Calculated properties

Crystal	Symmetry	Functional	Theoretical energy band gap [eV]
AgFe₂SnC₂O₄F₁₂	C2/m	r2SCAN+rVV10	1.25